Simulation summary

According to LDA, CdZnSn [P63mc] has a volume of 21.6 Å³ per atom.
At the r²SCAN level, SrO$_2$ [Cmcm] shows a lowest optical phonon at the zone centre (negative if imaginary) of 94.17 cm⁻¹, a mean electronic relative permittivity of 2.664 and a long-wavelength refractive index (mean over directions) of 1.632.
At the PET-OMAD-S+D3(BJ) (machine-learned potential) level, ZrTiSnS$_6$ [P3m1] (uniaxially strained by +2% along [11$\bar{2}$0]) shows a lowest optical phonon at the zone centre (negative if imaginary) of 33.88 cm⁻¹.
According to mBEEF, ZnCd$_4$S$_4$Te [I$\bar{4}$] has a calculated smallest direct gap of 1.700 eV.